DFT results

CdBeSe₂ (Pna2₁) by DFT (r2SCAN) => calculated Kane energy E_P of the lowest direct interband transition 3.12 eV
popovite (Cu₅O₂(AsO₄)₂) by r2SCAN+U => calculated Kane energy E_P of the lowest direct interband transition 0.04 eV, calculated absorption onset relative to the band gap 0.24 eV, Δn at 589 nm 0.403, n(589 nm) 2.35
thorium titanate (C2/c), gap: HSE06, wavelength: 589, thickness: 500 by DFT (r2SCAN) => calculated Kane energy E_P of the lowest direct interband transition 0.07 eV
BiAlTeCl₄ (I4̄) by r2SCAN+rVV10 => calculated Kane energy E_P of the lowest direct interband transition 0.01 eV, calculated absorption onset relative to the band gap 0.19 eV
KYGe₂O₆ (C2/c) by DFT (r2SCAN) => calculated Kane energy E_P of the lowest direct interband transition 0.31 eV
ordered Sc₀.₅Al₀.₅N (Pna2₁) by DFT (r2SCAN) => calculated Kane energy E_P of the lowest direct interband transition 0.07 eV
K₂AgIrCl₆ (P3̄m1) by r2SCAN+rVV10 => calculated Kane energy E_P of the lowest direct interband transition 0.00 eV
ordered Mg₀.₈Cd₀.₂Te (I4̄) by DFT (r2SCAN) => calculated Kane energy E_P of the lowest direct interband transition 12.28 eV
LuWO₄ (P2/c) by r2SCAN+U => calculated Kane energy E_P of the lowest direct interband transition 0.02 eV, calculated absorption onset relative to the band gap 0.34 eV, Δn at 589 nm 0.139, n(589 nm) 2.30
stannite CuZn₂GaSe₄ by r2SCAN+rVV10 => calculated Kane energy E_P of the lowest direct interband transition 2.55 eV
orthorhombic tin selenide (Pnma), gap: HSE06, wavelength: 589, thickness: 500 by r2SCAN+rVV10 => calculated Kane energy E_P of the lowest direct interband transition 2.36 eV
LuYO₂(O₂) (Cm), gap: HSE06, wavelength: 589, thickness: 500 by DFT (r2SCAN) => calculated Kane energy E_P of the lowest direct interband transition 0.14 eV
Al₂Te₅ (C2/m) by DFT (r2SCAN) => calculated Kane energy E_P of the lowest direct interband transition 0.08 eV
Ag2HgO2 (P43212), gap: HSE06, wavelength: 1550, thickness: 500 by DFT (r2SCAN) => calculated Kane energy E_P of the lowest direct interband transition 0.00 eV
barium dititanate (C2), gap: HSE06, wavelength: 589, thickness: 500 by r2SCAN+rVV10 => calculated Kane energy E_P of the lowest direct interband transition 0.05 eV
gamma-Ca2SiO4 (Pnma), gap: HSE06, wavelength: 589, thickness: 500 by DFT (r2SCAN) => calculated Kane energy E_P of the lowest direct interband transition 0.00 eV
CaMg2H6 (P4/mmm) by r2SCAN+rVV10 => calculated Kane energy E_P of the lowest direct interband transition 0.76 eV